Calculated properties

When iron monoselenide (FeSe) (space group R-3m) is calculated with DFT-LDA, the net moment is 0.00 μB/atom.
We ran optB88-vdW on Mn3CrTe4 (space group C2/m) and found that its net moment is 0.11 μB/atom.
We ran HSEsol on a sheet of CoBiSbTe4 and found that its net moment is 0.14 μB/atom.
When NbTiPb2O6 (space group P4/mmm) is calculated with MS2, the net moment is 0.07 μB/atom.
We ran DFT-LDA on Nb3CrC2N2 (space group P-6m2) (remark: not the ground state) and found that its net moment is 0.20 μB/atom.
When MnCoNi2 (space group Pmmm) (-2.4% biaxial strain in the (001) plane, other dimensions held) is calculated with r²SCAN (remark: not the ground state), the net moment is 1.66 μB/atom.
When Sn2CoCr (space group P2/m) is calculated with r²SCAN, the net moment is 0.89 μB/atom.
We ran LDA (VWN) on IrCo (space group P-3m1) and found that its net moment is 0.77 μB/atom.